| Formula | Space group | Method | Result |
|---|---|---|---|
| MoO4W | Cmmm, No. 65 | r2SCAN+U | bulk modulus B0 234 GPa |
| BC2Ti3 | Cmcm, No. 63 | r2SCAN | magnetic moment per atom 0.00 μB per atom |